According to r2SCAN+rVV10 on rescaled r2SCAN geometries, interstitial carbon in cubic W (Im-3m) (in 1 bar CH4 + 1 bar H2, provided no compound precipitates) (remark: the same calculation in r2SCAN missed its lab check on heats of solution) has a log₁₀ solubility of C (C/host atomic ratio) at 100 °C of -33.6, a log₁₀ solubility of C (C/host atomic ratio) at 400 °C of -16.1 and a log₁₀ solubility of C (C/host atomic ratio) at 800 °C of -7.8.
According to r2SCAN+rVV10, the ZrN(100)-supported Pt_6 cluster (bare support) (most stable structure located, not reacted with the substrate) (remark: this method missed its lab check; a larger cell may hold a lower, longer shape) has a cluster binding energy per atom vs. separated adatoms on the surface (positive = bound) of 0.50 eV, a detachment energy of one atom to an isolated adatom of 0.89 eV, a formation energy per atom relative to the bulk metal of 0.30 eV, an average binding energy per atom of the supported cluster, free-atom reference (positive = bound) of 5.81 eV, an E_4 + E_2 − E_N (adsorbed clusters, N the total number of atoms) of 1.19 eV and an E_3 + E_3 − E_N (adsorbed clusters, N the total number of atoms) of 1.13 eV.
At the transition-state theory on r2SCAN+rVV10 level, the reaction [C6H15O3Si]* + Ru(PhEt)(Et-chd) → [C6H15O3Si]Ru(PhEt)* + Et-chd (Ru(PhEt)(Et-chd) = (1-ethyl-1,4-cyclohexadiene)(ethylbenzene)ruthenium) at a full inhibitor layer of trimethoxy(propyl)silane (bound by Si(nPr)(OMe)3 → SiC6H15O3* + ½ H2; 1.9 per nm²) on bare Ru(0001) (1.57 nm² cell, gas at 10 Pa) (remark: not checked against measurements; from a constrained structure, not a true saddle; the products lie above the transition state; with estimated vibrations) shows an Arrhenius activation energy of the reaction from the adsorbed state at 250 °C of 2.43 eV, a log10 of the forward prefactor in s⁻¹ at 250 °C, with the adsorbed state as the initial state of 15.0, a common logarithm of the forward reaction rate coefficient (per second, from the adsorbed state) at 250 °C of -8.4 and a log10 of the reaction probability at 250 °C of -23.6.
At the rev-vdW-DF2 level, Ga(NH3)Cl3 in solid form (molecular crystal, space group Pbca, 8 formula units per primitive cell, hypothetical packing copied from the Al analogue) (remark: this method missed its lab check on differences between like compounds; probably too high, as the crystal has no thermal expansion or disorder; a free molecule has an imaginary mode) shows a Δ_subS at 298 K and 1 bar of 189 J/(mol K).
According to transition-state theory on RPBE//r2SCAN+rVV10, the etch step (*O)2SiF2 + HF(g) → (*O)SiF3 + *OH (HF breaking the Si-O back bond; once the site has reacted with 1 HF) on a-SiO2 with 4.1 OH/nm² (reactant-state bonds at one Si centre: r(Si–F) = 1.57/1.58 Å, r(Si–O) = 1.59/1.61 Å, cell area = 1.45 nm²) (remark: r2SCAN+rVV10 missed its lab check on barriers; one patch of a glass that a learned potential made; one site of one small amorphous model; the surface is metastable, as it has a lower form) has a log10 of the rate per vacant site in s⁻¹ for barrier crossing from the gas phase, 1 Torr and 25 °C of -16.2, a log10 of the rate per vacant site in s⁻¹ for barrier crossing from the gas phase, 1 Torr and 250 °C of -8.2, a log10 of the rate per vacant site in s⁻¹ for barrier crossing from the gas phase, 1 Torr and 600 °C of -3.8, a log10 k (k in s⁻¹) at 25 °C, starting from the adsorbed state of -10.1 and a log10 k (k in s⁻¹) at 250 °C, starting from the adsorbed state of -0.4.
According to HSE06 on r2SCAN geometries, gallium replacing silicon at the carbon-core 30° Shockley partial basal dislocation in hexagonal SiC (P6_3mc) (4H polytype, Burgers vector 1/3⟨1-100⟩, line along ⟨11-20⟩, glide plane (0001), core structure: glide set, with its core atoms paired along the line, one defect per 12.3 Å of line) (remark: not checked against measurements) has a stable q (core site, E_F − E_V = E_g/2) of -1 e, an equilibrium charge state q in the bulk for E_F = E_VBM + E_g/2 of -1 e, a 0/-1 charge-state transition energy at the dislocation core, referenced to the bulk valence band edge of 0.87 eV and a 0/-1 charge-state transition energy in the bulk crystal, away from the dislocation, referenced to the bulk valence band edge of 0.17 eV.
According to rev-vdW-DF2, Co(PF3)3 on the Co/Si-terminated (110) surface of CoSi2 (remark: this method missed its lab check) has a formation energy (reference phases: Co(s), HF(g), PH3(g), H2(g)) of -7.69 eV.
According to B2GP-PLYP-D3(BJ)//ωB97X-D3(BJ), the reaction SnCl2(OH2)(g) → SnCl(OH2)(g) + Cl(g) (remark: not checked against measurements) has a bond cleavage energy at 0 K of 4.14 eV.
At the RPBE//r2SCAN+rVV10 level, the etch step (*N)2(*NH)SiF + HF(g) + HF(g) → (*N)(*NH)SiF2 + *NH + HF(g) (HF breaking the Si-N back bond (to *N), with a second HF as the proton's relay) on (0001)-oriented β-Si3N4 covered by OH and NH species at respective areal densities of 6.0 and 6.0 per nm² (simulation cell of 1.50 nm²) (remark: not checked against measurements; the surface is metastable, as it has a lower form) shows a co-adsorption energy of the two reactant molecules (negative if bound) of -0.19 eV, an energy of reaction for infinitely separated reactants and products of 0.72 eV, a reaction energy E_rxn (separated reactants to separated products, best of the sites sampled) of 0.12 eV and an E(adsorbed products) − E(separated reactants) of 0.68 eV.
According to CCSD(T)//ωB97X-D3(BJ), the gas-phase dissociative electron attachment e⁻ + LaEtCl2 → LaCl2⁻ + C2H5 (remark: not checked against measurements) has a 0 K thermochemical threshold energy of 1.28 eV.
At the LC-ωPBE-D3(BJ)/SMD//B3LYP-D4 level, the Al–N bond-breaking reaction of the AlN model cluster Al(OH)2(H2O)-NHAl(OH)2(H2O) with AcOH in water (plus 3 explicit H2O, etchant conc. 1 M, route beginning with attachment of the incoming group to the metal) (remark: this method missed its lab check; the change with temperature is unreliable; the metal has fewer neighbors than in many solids, so may react far more easily than its film; the metal may hold too few waters; ωB97M-V's barriers on metals are below measured ones; forms with a further bridge, which can be much lower, were left out) shows a base-10 logarithm of the per-bond Eyring rate in s⁻¹ at 80 °C and an etchant concentration of 1 mol L⁻¹ of 4.5.
At the r2SCAN-D4//PBE0-D3(BJ) level, the gas-phase reaction [Cd(OMe)2]2 → 2 Cd(OMe)2 (remark: not checked against measurements) shows an enthalpy of dissociation at 298 K of 142.8 kJ/mol.
According to LC-ωPBE-D3(BJ)/SMD//B3LYP-D4, the reaction Si(OH)3-OTi(OH)3 + H3PO4 (aqueous Si–O cleavage, Ti silicate cluster model) (associative pathway, 3 additional explicit waters, etchant concentration 1 mol/L) (remark: this method missed its lab check; a lower path may exist; the metal has fewer neighbors than in many solids, so may react far more easily than its film; the metal may hold too few waters; forms with a further bridge, which can be much lower, were left out) has a largest free energy barrier at 25 °C measured from the reactants or any preceding minimum of 72.3 kJ/mol and a base-10 logarithm of the per-bond Eyring rate in s⁻¹ at 25 °C and an etchant concentration of 1 mol L⁻¹ of 0.1.
According to r2SCAN-D4//PBE0-D3(BJ), the gas-phase reaction GeMe3(acac) → GeMe3 + acac (acac: acetylacetonato) (remark: not checked against measurements) has a bond dissociation enthalpy (BDE) at 298 K of 308.8 kJ/mol.
At the RPBE//r2SCAN+rVV10 level, the reaction Co(THF)* + THF(g) → Co(THF)2* at a top Co atom (originally bonded to 5 Cl) on (10-14)-oriented CoCl2 surface (surface area of 1.49 nm² per cell) (remark: not checked against measurements) shows a ΔE_uptake of the ligand of 0.70 eV.
According to r2SCAN+rVV10, the 180° domain wall on (11-20) in wurtzite InN (the armchair inversion boundary) (remark: not checked against measurements; one structure has almost no gap) has a domain-wall energy of 262.3 mJ/m² and a Peierls barrier of the domain wall per unit area of 204.9 mJ/m².
At the r²SCAN level, a free-standing 0.45 nm diameter [001] nanowire of TiAl (P4/mmm) (indices of the four-atom cell, 4 atoms per repeat, as Al2Ti2) shows a N_broken/N_bulk for bonds no longer than 3.37 Å in the ideal cut of 58 % and an undercoordinated atom fraction (as cut, before relaxation) of 100 %.
At the ωB97M-V/SMD//B3LYP-D4 level, the aqueous oxidation of the Ga-As bond of Ga(OH)2(H2O)-AsH2 (a cluster model of GaAs) by H2O2 (2 further explicit waters, etchant at 1 mol/L, multistep oxidation) (remark: this method missed its lab check; probably too high, as this functional overestimates saddles with a long O-O bond; includes the metal's uptake of water; the metal may hold too few waters) shows a Gibbs energy of the first transition state relative to the separated reactants (As-O forms, O-O breaks and 2 H transfers, 25 °C) of 110.2 kJ/mol.
According to r²SCAN, H interstitial near the nitrided SiO2/4H-SiC interface on the polar (0001) and (000-1) faces (1.2 Å into the a-SiO2 film from interface 2 (C-polar 4H-SiC(000-1) in contact with nitrided SiO2), 1-fold N-coordinated at charge +1, 1-fold C-coordinated at charge -1) (remark: one site in one model; shallow levels aren't counted; probably a metastable form) has a favoured charge state with the Fermi energy at the 4H-SiC VBM of 1 e and a lowest-formation-energy charge state at the 4H-SiC conduction band minimum of -1 e.
According to DLPNO-CCSD(T)/CBS//B3LYP-D4 plus ωB97M-V/SMD solvation with no outer waters and a literature proton hydration energy, the aqueous equilibrium [CdF3(H2O)2]⁻ ⇌ [CdF3(OH)]²⁻ + H2O + H⁺ (remark: the same calculation in ωB97M-V/SMD missed its lab check; the method's mean absolute error on like measurements is 4.4 log units) has an acid ionization constant (pK_a) at 25 °C of 13.9.
According to HSE, copper hopping between interstitial positions in o-HfO2 (Pca2_1) (path: the lowest for long-range travel along one line, charge +1) (remark: not checked against measurements) has a lowest principal component of the activation elastic dipole tensor, transition state minus the orientation average of the ground state (positive if the crystal expands) of -4.3 eV, a second-largest eigenvalue of the migration dipole tensor P_sad − ⟨P_gs⟩, ground state averaged over its orientations, positive sign for dilation of 1.7 eV and a ΔP_max, largest principal elastic dipole of the transition state after subtracting the orientation-averaged ground-state dipole (positive for dilatation of the crystal) of 15.8 eV.
According to scalar-relativistic LDA, a pair of neutral Ga and Sb atoms in vacuum (lowest-energy state found, zero impact parameter, as a function of c.m. collision energy) (remark: not checked against measurements) has a closest-approach distance at 1000 eV of 0.642 Å and a closest-approach distance at 3000 eV of 0.4603 Å.
According to optB88-vdW//rev-vdW-DF2, the reaction Ni(tmeda)Cl2* + SiCl3* → Ni(tmeda)Cl* + SiCl4* on Ni-terminated δ-Ni2Si(100) (axes b < a < c) (tmeda: tetramethylethylenediamine) (remark: the same calculation in rev-vdW-DF2 missed its lab check; only an estimate, as no saddle converged; further bonds break past the saddle) has an activation energy relative to the separately adsorbed reactants of 0.78 eV.
According to RPBE on r2SCAN+rVV10 geometries, a short-circuited Al(111)/wurtzite Al0.67Sc0.33N(0001)/Al(111) capacitor (single-domain ordered-alloy slab with 8 cation planes, minority cations forming zigzag chains, fcc aluminum strained to fit the slab, atomically abrupt interfaces) (remark: the same calculation in HSE06 missed its lab check; an electrode reconstructed) has an electron injection barrier at the electrode from which the polarization points away of 0.85 eV, a conduction-band offset from the electrode Fermi level (P toward the interface) of 0.99 eV, a Φ_p (P pointing away from the interface) of 2.16 eV and a p-type Schottky barrier with polarisation pointing towards the interface of 2.02 eV.